formula, symmetry, theory, density of states N(E) averaged over approximately E_F ± 0.4 eV [states/eV per atom]
Hf3Zr2S8Te2, P-3m1, r²SCAN+D3(BJ), 0.224